Relaxed structures from a DFT study of an O vacancy near the interface of amorphous Al2O3 on β-Ga2O3(-201)

They can include metastable forms and reference structures, such as a clean host or a free molecule. Learned potentials proposed many of the starting structures, and made any amorphous part.

A reaction's end (Al48Ga60H2O161, charge +2), relaxed in r2SCAN:
271
Lattice="10.5862 0 0 0.3246 10.5813 0 0 0 25.3893" pbc="T T T"
Al 0.446 9.91 0.026
Ga 5.963 8.654 0.107
Ga 3.671 6.643 0.224
Ga 7.811 0.125 0.415
Ga 9.867 2.226 0.366
Ga 1.68 4.22 0.457
O 3.372 4.841 0.812
O 5.44 6.926 0.776
O 7.596 9.05 1.015
O 0.981 2.646 1.076
O 0.397 5.506 1.07
O 4.76 9.941 1.094
O 9.572 0.447 1.172
O 3.878 1.899 1.239
O 6.198 4.007 1.158
O 8.385 6.125 1.162
O 6.643 1.421 1.253
O 2.601 7.686 1.274
O 10.481 8.477 1.299
O 1.837 10.416 1.311
O 8.802 3.373 1.401
Ga 6.45 5.874 2.023
Ga 4.335 3.75 2.088
Ga 2.074 1.588 2.237
Ga 1.035 7.177 2.245
Ga 8.683 8.012 2.182
Ga 3.209 9.265 2.162
Ga 5.064 0.78 2.422
Ga 7.265 2.887 2.484
Ga 9.376 4.937 2.477
Ga 10.838 10.101 2.628
O 4.933 5.299 3.128
O 2.756 3.202 3.161
O 7.114 7.35 3.155
O 3.314 0.373 3.3
O 5.503 2.514 3.336
O 9.893 6.707 3.258
O 7.664 4.627 3.358
O 2.069 6.024 3.432
O 4.281 8.18 3.419
O 1.485 8.821 3.405
O 0.622 1.066 3.488
O 9.253 9.435 3.451
O 6.452 10.246 3.512
O 8.322 1.758 3.603
O 10.518 3.92 3.569
Ga 3.781 6.488 3.959
Ga 5.982 8.526 4.015
Ga 1.655 4.351 4.072
Ga 7.792 0.092 4.156
Ga 10.007 2.256 4.153
Ga 9.759 6.88 5.128
Ga 3.199 0.515 5.156
Ga 5.384 2.645 5.194
Ga 7.566 4.767 5.206
Ga 1.387 8.95 5.244
O 4.895 0.96 5.731
O 9.268 5.208 5.74
O 7.076 3.085 5.766
O 0.85 7.28 5.755
O 3.067 9.432 5.766
O 1.498 4.485 5.943
O 3.669 6.603 5.874
O 5.862 8.708 5.906
O 7.69 0.261 6.001
O 2.072 1.712 5.974
O 9.88 2.391 6.005
O 4.234 3.838 5.953
O 6.417 5.959 5.953
O 8.614 8.054 5.951
O 10.802 10.163 5.985
Ga 4.861 5.383 6.94
Ga 4.105 8.351 6.947
Ga 0.512 1.132 6.979
Ga 8.113 2.028 7.014
Ga 2.688 3.25 6.972
Ga 10.3 4.144 6.989
Ga 1.908 6.233 6.955
Ga 7.059 7.49 6.952
Ga 9.24 9.587 6.975
Ga 6.258 10.485 6.976
O 9.327 0.777 8.004
O 6.556 1.445 8.027
O 0.934 2.904 8.008
O 8.747 3.568 8.032
O 3.115 5.024 7.997
O 0.364 5.656 8.025
O 5.284 7.124 7.987
O 2.537 7.773 7.978
O 7.466 9.231 7.989
O 4.723 9.892 8
O 1.539 0.077 8.239
O 3.719 2.208 8.24
O 5.891 4.337 8.239
O 8.085 6.437 8.231
O 10.267 8.537 8.238
Ga 3.243 0.514 8.761
Ga 5.41 2.655 8.788
Ga 7.588 4.766 8.793
Ga 9.786 6.852 8.782
Ga 1.387 8.965 8.764
Ga 9.219 0.909 9.845
Ga 2.999 5.162 9.847
Ga 5.186 7.255 9.843
Ga 7.36 9.366 9.836
Ga 0.82 3.049 9.856
O 0.312 1.377 10.439
O 6.867 7.701 10.447
O 9.036 9.826 10.443
O 2.503 3.499 10.468
O 4.673 5.601 10.482
O 3.12 0.662 10.639
O 8.075 2.106 10.65
O 4.019 8.439 10.634
O 1.26 9.096 10.637
O 6.203 10.572 10.618
O 5.306 2.795 10.674
O 10.261 4.238 10.671
O 7.506 4.897 10.676
O 1.861 6.327 10.716
O 9.682 6.99 10.665
Ga 1.358 0.305 11.628
Ga 6.505 1.526 11.616
Ga 8.707 3.649 11.642
Ga 10.097 8.744 11.641
Ga 4.651 9.987 11.606
Ga 3.538 2.419 11.678
Ga 5.735 4.533 11.694
Ga 0.281 5.772 11.691
Ga 7.915 6.636 11.692
Ga 2.469 7.892 11.659
O 4.739 1.172 12.69
O 1.986 1.84 12.708
O 6.975 3.297 12.717
O 6.357 6.063 12.712
O 8.553 8.168 12.688
O 2.872 9.642 12.659
O 10.72 10.284 12.657
O 4.184 3.951 12.775
O 9.156 5.429 12.794
O 0.695 7.547 12.781
O 7.511 0.476 12.881
O 9.735 2.603 12.897
O 5.673 8.927 12.862
O 1.302 4.716 12.964
O 3.468 6.884 13.013
Ga 9.231 0.907 13.349
Ga 2.992 5.184 13.425
Ga 7.375 9.354 13.383
Ga 0.824 3.03 13.494
Ga 5.202 7.262 13.477
Al 2.756 9.823 14.406
Al 4.657 1.199 14.461
Al 6.982 3.377 14.479
Al 9.182 5.499 14.589
Al 0.549 7.736 14.557
O 4.419 10.179 14.949
O 6.247 1.81 15.005
O 1.259 0.357 15.142
O 8.594 3.879 15.084
O 2.14 8.33 15.141
O 9.051 1.03 15.206
O 5.853 4.57 15.232
O 0.237 6.036 15.152
O 7.249 9.474 15.248
O 3.511 2.337 15.281
O 5.356 7.344 15.332
O 0.737 3.138 15.402
O 3.02 5.055 15.362
O 8.095 6.646 15.411
O 9.986 8.83 15.367
Al 4.295 3.87 15.763
Al 1.835 1.798 16.019
Al 7.271 0.638 16.072
Al 6.524 6.16 16.113
Al 5.545 9.041 16.138
Al 10.475 10.423 16.177
Al 9.479 2.775 16.326
Al 1.521 5.401 16.302
Al 8.512 8.317 16.41
Al 2.349 8.433 16.931
O 7.818 2.237 17.044
O 5.654 0.096 17.057
O 0.055 1.48 17.169
O 8.701 10.198 17.218
O 1.595 6.885 17.313
O 6.759 7.902 17.295
O 3.961 9.08 17.254
O 1.036 9.55 17.441
O 2.601 1.109 17.537
O 4.774 3.63 17.489
O 7.09 5.036 17.531
O 9.699 4.293 17.572
O 9.45 7.264 17.635
O 1.957 4.299 17.791
Al 4.087 0.149 17.91
Al 6.598 3.278 17.856
Al 8.621 5.783 18.183
Al 1.058 0.514 18.305
Al 3.546 4.138 18.674
Al 0.415 4.185 18.726
Al 0.395 7.539 18.695
Al 7.705 0.488 18.797
O 6.413 1.912 19.041
Al 6.714 8.078 19.096
O 10.712 5.784 19.517
O 4.076 5.53 19.589
O 7.729 6.608 19.587
O 2.103 7.951 19.597
O 7.533 9.537 19.649
O 4.314 0.398 19.661
H 8.45 3.597 19.672
O 4.985 8.239 19.681
O 9.045 0.729 19.872
O 0.542 2.873 19.85
O 3.433 2.917 19.942
O 10.303 8.632 19.917
O 1.121 0.209 19.96
H 7.804 3.764 20.018
Al 3.588 7.16 20.086
Al 5.112 2.049 20.291
Al 4.439 9.635 20.767
Al 10.467 1.274 20.906
Al 1.959 3.009 20.913
O 5.783 3.69 20.926
Al 1.223 9.136 20.875
Al 9.027 9.598 20.87
Al 5 5.269 21.298
Al 0.32 5.801 21.305
Al 8.026 6.464 21.339
O 1.667 4.64 21.661
O 2.924 9.403 21.744
O 9.251 5.206 21.811
O 4.065 6.821 21.762
O 6.401 6.25 21.927
O 8.629 8.016 21.895
O 10.566 10.245 21.904
O 5.365 1.456 21.961
O 1.556 1.771 22.003
O 0.897 7.314 21.977
O 5.562 9.282 22.055
O 9.478 2.206 22.221
O 8.118 10.552 22.287
Al 6.139 0.05 22.743
O 4.274 4.375 22.727
Al 5.598 3.112 22.769
Al 5.485 7.612 22.8
Al 8.889 3.724 22.916
Al 9.232 0.638 23.227
Al 2.646 4.75 23.186
O 7.179 3.697 23.472
Al 3.102 9.393 23.552
Al 1.728 1.695 23.731
Al 0.974 7.358 23.721
Al 8.613 8.254 23.663
O 6.907 7.901 23.967
O 3.053 0.507 24.111
O 2.054 3.396 24.154
O 2.192 6.131 24.201
O 9.86 7.017 24.217
O 4.268 8.134 24.155
O 1.513 8.945 24.236
O 0.212 1.006 24.364
O 5.272 2.388 24.401
O 9.75 4.142 24.406
O 9.389 9.704 24.38
O 6.192 10.463 24.49
O 8.246 1.655 24.662
Al 4.488 0.941 25.16
Al 6.813 2.865 25.156
Al 9.581 5.648 25.3

A reaction's end (Al48Ga60H2O161, charge +2), relaxed in r2SCAN:
271
Lattice="10.5862 0 0 0.3246 10.5813 0 0 0 25.3893" pbc="T T T"
Al 0.452 9.943 0.04
Ga 5.958 8.683 0.131
Ga 3.674 6.655 0.243
Ga 7.819 0.15 0.428
Ga 9.873 2.25 0.365
Ga 1.692 4.229 0.467
O 3.382 4.851 0.82
O 5.443 6.943 0.783
O 7.608 9.069 1.015
O 0.983 2.661 1.083
O 0.404 5.514 1.077
O 4.758 9.956 1.1
O 9.58 0.472 1.178
O 3.883 1.916 1.239
O 6.202 4.021 1.155
O 8.388 6.137 1.167
O 6.645 1.439 1.252
O 2.598 7.7 1.282
O 10.483 8.496 1.309
O 1.84 10.434 1.318
O 8.806 3.394 1.398
Ga 6.454 5.886 2.025
Ga 4.34 3.76 2.096
Ga 2.074 1.599 2.242
Ga 8.686 8.026 2.191
Ga 3.208 9.277 2.172
Ga 1.036 7.189 2.256
Ga 5.063 0.793 2.423
Ga 7.267 2.9 2.482
Ga 9.377 4.949 2.489
Ga 10.838 10.112 2.639
O 4.938 5.31 3.129
O 2.758 3.212 3.161
O 7.116 7.363 3.154
O 3.314 0.384 3.301
O 5.505 2.524 3.336
O 9.894 6.716 3.264
O 7.663 4.635 3.361
O 2.072 6.03 3.431
O 4.284 8.187 3.419
O 1.487 8.831 3.412
O 0.624 1.076 3.494
O 9.253 9.448 3.457
O 6.454 10.255 3.506
O 8.323 1.766 3.598
O 10.519 3.926 3.571
Ga 3.784 6.495 3.962
Ga 5.983 8.535 4.017
Ga 1.657 4.358 4.074
Ga 7.79 0.103 4.16
Ga 10.005 2.264 4.157
Ga 9.757 6.878 5.136
Ga 3.198 0.517 5.159
Ga 5.383 2.643 5.196
Ga 7.562 4.763 5.211
Ga 1.386 8.95 5.252
O 4.898 0.957 5.726
O 9.265 5.204 5.738
O 7.076 3.078 5.765
O 0.85 7.277 5.752
O 3.069 9.431 5.763
O 4.228 3.837 5.943
O 1.495 4.483 5.94
O 6.412 5.957 5.949
O 3.668 6.603 5.871
O 5.864 8.707 5.904
O 7.689 0.257 6.004
O 2.067 1.711 5.97
O 9.872 2.385 6.007
O 8.612 8.05 5.957
O 10.799 10.161 5.992
Ga 4.856 5.377 6.939
Ga 4.103 8.347 6.944
Ga 0.51 1.131 6.984
Ga 8.109 2.022 7.02
Ga 2.686 3.247 6.969
Ga 10.293 4.137 6.988
Ga 1.905 6.228 6.956
Ga 7.055 7.483 6.954
Ga 9.236 9.584 6.983
Ga 6.258 10.479 6.976
O 9.32 0.77 8.015
O 6.554 1.433 8.029
O 0.925 2.895 7.998
O 8.74 3.561 8.033
O 3.111 5.016 7.988
O 0.356 5.65 8.016
O 5.282 7.118 7.979
O 2.533 7.772 7.967
O 7.462 9.223 7.995
O 4.725 9.884 7.996
O 1.542 0.072 8.238
O 3.721 2.196 8.225
O 5.888 4.323 8.227
O 8.076 6.426 8.232
O 10.263 8.53 8.24
Ga 3.247 0.505 8.758
Ga 5.408 2.643 8.788
Ga 7.579 4.755 8.796
Ga 9.78 6.843 8.776
Ga 1.385 8.96 8.76
Ga 0.801 3.033 9.844
Ga 2.988 5.142 9.844
Ga 5.175 7.241 9.835
Ga 7.351 9.349 9.843
Ga 9.201 0.898 9.86
O 0.302 1.361 10.438
O 2.49 3.471 10.435
O 4.669 5.584 10.457
O 6.855 7.682 10.452
O 9.024 9.81 10.455
O 3.142 0.642 10.633
O 10.224 4.214 10.646
O 4.008 8.432 10.607
O 1.255 9.095 10.632
O 8.049 2.081 10.678
O 5.304 2.764 10.668
O 7.474 4.87 10.68
O 1.835 6.328 10.66
O 9.664 6.975 10.655
O 6.205 10.545 10.656
Ga 1.355 0.274 11.616
Ga 2.461 7.868 11.634
Ga 10.093 8.727 11.646
Ga 4.639 9.961 11.611
Ga 6.483 1.511 11.657
Ga 3.547 2.401 11.659
Ga 8.677 3.636 11.654
Ga 5.704 4.514 11.698
Ga 0.264 5.755 11.652
Ga 7.897 6.604 11.689
O 4.763 1.184 12.748
O 2.007 1.789 12.661
O 4.144 3.946 12.7
O 6.343 6.035 12.728
O 8.55 8.131 12.687
O 2.883 9.619 12.652
O 10.706 10.275 12.662
O 6.929 3.276 12.766
O 9.119 5.394 12.775
O 0.69 7.541 12.758
O 7.484 0.449 12.934
O 9.702 2.579 12.885
O 1.282 4.69 12.863
O 3.457 6.859 12.948
O 5.648 8.892 12.868
Ga 7.355 9.306 13.345
Ga 9.211 0.891 13.365
Ga 0.834 2.995 13.351
Ga 2.961 5.161 13.408
Ga 5.165 7.224 13.468
Al 2.791 9.771 14.403
Al 4.684 1.229 14.531
Al 6.904 3.392 14.535
Al 0.557 7.686 14.546
Al 9.157 5.485 14.573
O 4.445 10.174 14.963
O 1.286 0.277 15.143
O 8.561 3.865 15.113
O 0.192 6.025 15.094
O 2.151 8.28 15.127
O 9.026 0.994 15.238
O 6.325 1.781 15.159
O 0.778 2.959 15.206
O 2.894 5.107 15.238
O 7.26 9.366 15.234
O 5.724 4.532 15.316
O 5.329 7.316 15.33
O 3.538 2.336 15.35
O 8.042 6.62 15.392
O 9.983 8.789 15.399
Al 7.26 0.431 15.994
Al 1.886 1.74 16.002
Al 4.02 3.942 16.054
Al 6.461 6.085 16.058
Al 5.512 8.977 16.146
Al 10.539 10.398 16.143
Al 9.772 2.854 16.175
Al 1.384 5.258 16.386
Al 8.494 8.206 16.372
Al 2.335 8.345 16.917
O 5.661 0.008 17.066
O 0.141 1.436 17.115
O 10.493 4.315 17.158
O 3.949 9.011 17.247
O 1.538 6.831 17.336
O 6.748 7.901 17.338
O 8.646 10.277 17.268
O 8.313 2.62 17.396
O 2.571 4.192 17.402
O 2.632 1.022 17.529
O 7.078 5.11 17.532
O 1.031 9.489 17.451
O 4.974 3.547 17.63
O 9.382 7.249 17.707
Al 4.093 0.087 17.908
Al 6.704 3.369 17.989
H 8.741 2.193 18.166
Al 1.092 0.462 18.284
Al 8.352 5.994 18.378
Al 3.697 4.129 18.722
Al 0.411 7.538 18.709
Al 7.674 0.385 18.866
Al 10.479 4.272 18.889
O 6.541 1.882 19.028
H 8.825 4.525 19.129
Al 6.602 8.165 19.129
O 4.362 0.418 19.649
O 4.118 5.569 19.629
O 0.269 5.857 19.579
O 2.1 7.991 19.619
O 7.535 6.74 19.735
O 4.911 8.312 19.7
O 9.059 0.785 19.822
O 0.477 2.943 19.837
O 7.511 9.526 19.75
O 10.287 8.638 19.938
O 1.117 0.231 19.953
O 3.443 2.926 19.984
Al 3.566 7.182 20.118
Al 5.155 2.059 20.259
Al 4.411 9.695 20.8
Al 10.463 1.301 20.894
Al 1.926 3.074 20.872
O 5.816 3.717 20.87
Al 1.22 9.159 20.884
Al 9.037 9.567 20.939
Al 5.014 5.293 21.309
Al 0.35 5.861 21.349
Al 7.989 6.493 21.443
O 1.667 4.674 21.694
O 9.254 5.237 21.803
O 4.069 6.85 21.787
O 2.908 9.454 21.77
O 5.398 1.476 21.938
O 10.559 10.273 21.899
O 1.527 1.827 21.972
O 0.912 7.372 22.021
O 8.647 8.025 21.966
O 6.386 6.236 22.052
O 5.551 9.304 22.069
O 9.464 2.224 22.21
O 8.125 10.57 22.293
Al 6.145 0.066 22.75
Al 5.614 3.122 22.75
O 4.283 4.369 22.703
Al 5.467 7.638 22.838
Al 8.892 3.743 22.904
Al 9.232 0.668 23.234
Al 2.665 4.761 23.195
O 7.185 3.711 23.461
Al 3.098 9.424 23.574
Al 1.724 1.726 23.701
Al 8.619 8.269 23.733
Al 0.989 7.382 23.764
O 6.904 7.942 23.994
O 3.051 0.545 24.102
O 2.068 3.411 24.162
O 2.213 6.146 24.214
O 4.26 8.167 24.178
O 9.873 7.029 24.25
O 1.517 8.974 24.265
O 0.216 1.036 24.356
O 5.277 2.411 24.388
O 9.753 4.155 24.398
O 9.401 9.732 24.393
O 6.186 10.492 24.494
O 8.249 1.675 24.664
Al 4.487 0.974 25.154
Al 6.814 2.886 25.15
Al 9.587 5.647 25.315

A reaction's end (Al48Ga60H2O161, charge +2), relaxed in r2SCAN:
271
Lattice="10.5862 0 0 0.3246 10.5813 0 0 0 25.3893" pbc="T T T"
Al 0.449 9.933 0.037
Ga 5.968 8.681 0.135
Ga 3.676 6.658 0.234
Ga 7.82 0.15 0.42
Ga 9.876 2.247 0.371
Ga 1.685 4.237 0.46
O 3.378 4.856 0.818
O 5.446 6.944 0.784
O 7.608 9.074 1.027
O 0.986 2.666 1.085
O 0.402 5.524 1.077
O 4.766 9.957 1.103
O 9.582 0.468 1.181
O 3.885 1.916 1.243
O 6.203 4.025 1.165
O 8.388 6.14 1.168
O 6.65 1.44 1.258
O 2.605 7.701 1.281
O 10.484 8.495 1.307
O 1.844 10.432 1.315
O 8.805 3.392 1.401
Ga 6.455 5.887 2.026
Ga 4.34 3.764 2.092
Ga 2.079 1.601 2.239
Ga 1.039 7.189 2.248
Ga 8.689 8.027 2.191
Ga 3.212 9.278 2.169
Ga 5.069 0.794 2.426
Ga 7.269 2.901 2.488
Ga 9.379 4.95 2.483
Ga 10.842 10.113 2.636
O 4.939 5.31 3.131
O 2.763 3.213 3.164
O 7.119 7.362 3.157
O 3.318 0.384 3.3
O 5.508 2.524 3.339
O 9.897 6.717 3.262
O 7.668 4.637 3.363
O 2.073 6.035 3.432
O 4.285 8.19 3.421
O 1.49 8.832 3.408
O 0.629 1.078 3.492
O 9.259 9.447 3.459
O 6.456 10.257 3.513
O 8.327 1.769 3.603
O 10.521 3.931 3.57
Ga 3.785 6.497 3.959
Ga 5.986 8.536 4.016
Ga 1.66 4.361 4.07
Ga 7.795 0.103 4.156
Ga 10.011 2.267 4.152
Ga 9.763 6.879 5.131
Ga 3.201 0.516 5.156
Ga 5.386 2.644 5.196
Ga 7.569 4.766 5.21
Ga 1.391 8.95 5.246
O 4.897 0.959 5.731
O 9.27 5.208 5.741
O 7.078 3.084 5.767
O 0.854 7.279 5.755
O 3.071 9.432 5.765
O 4.234 3.838 5.948
O 1.501 4.487 5.94
O 3.673 6.603 5.872
O 8.616 8.052 5.949
O 5.866 8.707 5.905
O 7.69 0.26 6.001
O 2.072 1.712 5.968
O 9.879 2.391 6.003
O 6.418 5.958 5.951
O 10.802 10.162 5.981
Ga 4.861 5.38 6.936
Ga 7.062 7.486 6.949
Ga 4.108 8.347 6.942
Ga 0.513 1.131 6.973
Ga 8.112 2.025 7.014
Ga 2.688 3.249 6.965
Ga 10.3 4.141 6.986
Ga 1.91 6.229 6.954
Ga 9.241 9.585 6.971
Ga 6.261 10.48 6.974
O 9.326 0.77 7.999
O 6.556 1.44 8.026
O 0.933 2.899 7.997
O 8.746 3.564 8.031
O 3.118 5.019 7.992
O 0.365 5.652 8.02
O 5.287 7.117 7.982
O 2.542 7.769 7.972
O 7.468 9.223 7.988
O 4.727 9.883 7.997
O 1.54 0.071 8.227
O 3.719 2.202 8.228
O 5.89 4.331 8.233
O 8.084 6.432 8.229
O 10.267 8.531 8.232
Ga 3.245 0.506 8.745
Ga 5.407 2.649 8.782
Ga 7.586 4.76 8.789
Ga 9.787 6.846 8.775
Ga 1.389 8.959 8.752
Ga 9.216 0.894 9.839
Ga 0.814 3.035 9.842
Ga 2.997 5.144 9.845
Ga 5.191 7.232 9.835
Ga 7.363 9.345 9.834
O 0.311 1.361 10.424
O 2.499 3.478 10.449
O 9.036 9.81 10.441
O 4.673 5.583 10.479
O 6.867 7.682 10.452
O 3.131 0.634 10.62
O 8.062 2.088 10.636
O 10.25 4.225 10.648
O 4.027 8.406 10.641
O 1.268 9.083 10.623
O 6.206 10.547 10.617
O 5.295 2.778 10.667
O 7.49 4.883 10.673
O 1.854 6.318 10.689
O 9.681 6.98 10.656
Ga 1.366 0.273 11.597
Ga 6.499 1.506 11.607
Ga 8.696 3.637 11.622
Ga 10.102 8.725 11.633
Ga 4.652 9.964 11.594
Ga 3.54 2.406 11.661
Ga 5.712 4.516 11.703
Ga 0.279 5.754 11.671
Ga 7.914 6.613 11.689
Ga 2.468 7.861 11.652
O 2.884 9.608 12.643
O 10.727 10.267 12.637
O 4.747 1.157 12.684
O 2.002 1.795 12.667
O 6.952 3.269 12.703
O 6.355 6.041 12.732
O 8.558 8.145 12.688
O 4.156 3.939 12.77
O 9.139 5.409 12.771
O 0.706 7.535 12.759
O 7.506 0.452 12.882
O 9.722 2.579 12.856
O 1.298 4.689 12.915
O 5.675 8.911 12.87
O 3.457 6.844 13.025
Ga 9.232 0.886 13.325
Ga 0.831 2.99 13.407
Ga 7.382 9.328 13.381
Ga 2.958 5.152 13.49
Ga 5.184 7.247 13.457
Al 2.763 9.767 14.386
Al 4.671 1.191 14.451
Al 6.974 3.336 14.46
Al 0.565 7.695 14.542
Al 9.167 5.484 14.572
O 4.427 10.16 14.918
O 6.27 1.772 15.02
O 1.281 0.296 15.114
O 8.573 3.86 15.05
O 0.208 6.021 15.085
O 2.158 8.28 15.13
O 9.072 1.006 15.182
O 5.801 4.52 15.196
O 3.534 2.297 15.295
O 0.771 3.013 15.274
O 5.376 7.347 15.343
O 10.008 8.83 15.331
O 7.251 9.439 15.266
O 2.909 4.988 15.403
O 8.076 6.637 15.402
Al 4.229 3.857 15.815
Al 1.854 1.738 15.992
Al 6.492 6.061 15.964
Al 7.319 0.644 16.072
Al 5.482 9.081 16.065
Al 10.549 10.411 16.129
Al 9.603 2.78 16.244
Al 1.286 5.249 16.384
Al 8.543 8.396 16.376
Al 2.332 8.352 16.929
O 5.647 0.042 17.064
O 0.108 1.432 17.118
O 7.903 2.261 17.061
O 10.215 4.275 17.193
O 3.959 9.036 17.227
O 8.707 10.208 17.214
O 1.51 6.837 17.305
O 6.9 7.791 17.448
O 1.057 9.522 17.421
O 2.62 1.064 17.523
O 4.83 3.642 17.508
O 7.092 5.066 17.487
O 9.443 7.348 17.645
Al 4.084 0.113 17.93
Al 6.658 3.297 17.855
O 2.084 4.299 17.879
Al 8.077 6.393 18.12
Al 1.074 0.477 18.292
Al 0.474 4.209 18.71
Al 3.631 4.181 18.719
Al 0.383 7.489 18.717
Al 7.762 0.565 18.791
O 6.453 1.945 19.041
Al 6.602 8.278 19.204
H 8.501 3.8 19.441
O 0.181 5.775 19.538
O 4.163 5.585 19.621
O 2.092 7.944 19.605
O 4.325 0.44 19.671
O 7.544 6.794 19.731
O 4.899 8.355 19.706
O 7.523 9.666 19.686
O 0.558 2.888 19.846
O 9.1 0.764 19.865
H 7.912 3.764 19.907
O 10.288 8.629 19.927
O 1.147 0.198 19.955
O 3.49 2.956 19.985
Al 3.581 7.189 20.123
Al 5.149 2.083 20.297
Al 4.386 9.726 20.824
Al 10.508 1.305 20.903
Al 1.982 3.038 20.903
O 5.836 3.724 20.948
Al 1.209 9.135 20.878
Al 9.042 9.644 20.887
Al 5.031 5.301 21.329
Al 0.327 5.806 21.306
Al 8.01 6.515 21.426
O 1.678 4.654 21.677
O 9.241 5.241 21.82
O 4.082 6.856 21.788
O 2.895 9.428 21.781
O 8.63 8.069 21.935
O 10.576 10.272 21.905
O 5.374 1.482 21.967
O 1.578 1.791 21.992
O 6.404 6.259 22.042
O 0.894 7.324 21.988
O 5.554 9.317 22.067
O 9.501 2.237 22.224
O 7.806 0.023 22.292
O 4.284 4.391 22.731
Al 6.151 0.078 22.753
Al 5.616 3.138 22.778
Al 5.478 7.649 22.837
Al 8.9 3.749 22.919
Al 9.246 0.673 23.23
Al 2.656 4.764 23.194
O 7.195 3.718 23.489
Al 3.091 9.413 23.585
Al 1.737 1.716 23.724
Al 0.973 7.37 23.731
Al 8.618 8.288 23.701
O 6.908 7.953 23.993
O 3.058 0.529 24.119
O 2.066 3.41 24.162
O 2.198 6.146 24.209
O 9.859 7.04 24.234
O 4.263 8.162 24.18
O 1.505 8.957 24.255
O 0.225 1.028 24.366
O 5.282 2.416 24.409
O 9.766 4.165 24.409
O 9.396 9.739 24.392
O 6.202 10.496 24.501
O 8.261 1.681 24.67
Al 4.497 0.97 25.162
Al 6.826 2.888 25.164
Al 9.585 5.665 25.309
